Simulation summary

## O_i near the Al₂SiO₅/GaN(0001) interface, GaN(0001̄) N-face/amorphous Al₂SiO₅, interface 2, 4.6 Å into the Al₂SiO₅, bonds to 2 Al + 1 O (q = 0), to 2 Al (q = -2)
HSE06 results
remark: one site in one model; its depth differs with its charge
net spin magnetic moment in charge state -1: 1 μ_B
closest-neighbor bond length of the O atom, to Al, charge state -1: 1.785 angstrom
intrinsic atomic orbital (IAO) partial charge of O in charge state -1: -0.55 e
largest atomic Hirshfeld spin population, on O, charge state -1: 0.71 μ_B